Simulation summary

At the r²SCAN+rVV10 level, the etch step PF3(g) → F (on 1 Si) + PF2 (on 1 Si), with the surface's Si-Si and Si-Si parted, and Si-Si formed (PF3 breaking its P-F bond) on 2×2 Si(111) (adatoms plus rest atoms), clean (cell area 1.54 nm²) shows a r(F-P) at the TS, bond broken of 2.06 Å and a lower limit of the imaginary vibrational frequency at the transition state of 256 cm^-1.